Computed values

| Compound | Case | Theory | Remark | Result |
|---|---|---|---|---|
| yttrium–palladium neutral-atom pair in isolation | lowest state found, E(AB) − E(A) − E(B) | scalar-relativistic ωB97M-V | not checked against measurements | two-body interaction energy at 0.7 Å separation 886.3 eV; two-body interaction energy at 0.8 Å separation 531.9 eV; two-body interaction energy at 0.9 Å separation 316.6 eV; two-body interaction energy at 1 Å separation 190.9 eV; two-body interaction energy at 1.1 Å separation 117.1 eV; two-body interaction energy at 1.2 Å separation 72.49 eV |
| 180° domain wall on the (11-20) plane in wurtzite GaP | armchair IDB, ε11 = ε22 = -3% (3 = polar axis) | HSE06 on r2SCAN+rVV10 geometries | not checked against measurements; small changes of the gap are unreliable | theoretical VBM–CBM gap (of a single domain, on the supercell's k-mesh) 2.10 eV; theoretical VBM–CBM gap (with the walls, on the supercell's k-mesh) 2.16 eV; VBM shift relative to a single domain -0.03 eV; conduction band edge relative to a single domain's 0.03 eV |